According to r²SCAN, InAl3As2P2 in Amm2 (1 + 1 superlattice) has a hole mass (harmonic mean over directions) of 0.283 m_e. According to TPSS, CsCl-type CsBr in Pm3̄m (remark: doubtful) has a hole mass (harmonic mean over directions) of 1.085 m_e. At the GGA-PBE level, Zn₃Li₂Te₄ in P4̄3m shows a hole mass (harmonic mean over directions) of 0.236 m_e. According to GGA-PBEsol, Hg₂MgSe₃ in C2 (remark: doubtful) has a hole mass (harmonic mean over directions) of 0.527 m_e.